TaNa3Se2S2 (space group Fmm2, #42) by HISS -> ΔE_mix vs. I-42m Na3TaS4 and I-42m Na3TaSe4 1.041 meV atom⁻¹